Simulation summary

formula & symmetry & case & method & remark & result \\
\hline
cubic BAs & F-43m & K migration by the interstitial mechanism, path: the lowest for long-range travel, charge +1 & r²SCAN & not checked against measurements & migration barrier E$_{m}$ 1.28 eV; pressure derivative of the migration barrier, dE_m/dP 1.0 Å³; lowest slope of migration energy vs. tensile biaxial strain in the (001) plane among hop orientations -31 meV/%; strain derivative of the migration barrier for biaxial strain in the (001) plane (tensile positive), maximum over orientations 22 meV/%; lowest (signed) strain coefficient of the migration energy among orientations, under uniaxial tension along [110] -132 meV/%; maximum strain derivative of the migration barrier over orientations, uniaxial stress along [110] (tensile strain positive) 102 meV/% \\
cubic Ta & Im$\bar{3}$m & Os diffusion by exchange with a vacancy, on the Ta sublattice, in a pair with one Ta vacancy & optB86b-vdW on r²SCAN geometries & not checked against measurements & 3D migration barrier 2.12 eV; maximum saddle-point energy of the dopant-moving jumps, with the lowest dopant–vacancy pair as zero 2.12 eV; solute–vacancy binding enthalpy at 0 K (positive when the pair is bound) 0.28 eV \\